Crystal, Space group, Theory, Remark, Electron effective mass m* [m0]
Al₃PAsSb, No. 156, DFT-PBE, doubtful, 0.14